With DFT (r2SCAN), we obtain for Hf$_{3}$Nb$_{3}$C$_{4}$ in P3m1, #156 (under an applied pressure of 8 GPa) a lattice parameter a of 3.169 angstrom, a lattice constant c of 15.62 angstrom, a density of 10.54 g/cm³, an avg. NN distance r$_{NN}$ of 2.187 angstrom, a min. Nb–1NN distance of 2.150 angstrom and a distance from Nb to its farthest first-shell neighbor of 2.156 angstrom.

Calculations on γ-CuTi-type TiAg (under an applied pressure of 3 GPa) with vdW-DF2 (remark: doubtful) yield a DOS near E$_{F}$ (about ±0.2 eV) of 0.544 states/eV per atom and an average Fermi velocity of 3.319 10⁵ m/s.